Calculations on Hf2SnS3Se3 (P3m1) with HSE06 yield a theoretical smallest direct gap of 1.955 eV.
With LDA, we obtain for Nb2TiN3 (Immm) (under biaxial strain of +3% in the (100) plane) a density of states within about 0.2 eV of the Fermi level of 0.450 states/eV per atom.